Computed values

Q: What does PET-OMat-S (machine-learned potential) give for Pd2As3P (space group P1)?
A: The ΔH_f is -0.3 eV atom⁻¹.